Simulation summary

crystal	space group	case	theory	remark	substitution energy E_sub [eV]
Nb6TaC3N4	#8	Cl_{N} defect (site 4 of 4), 1-in-12 replacement	HSE06	doubtful: it includes the strain energy of another functional's geometry	2.12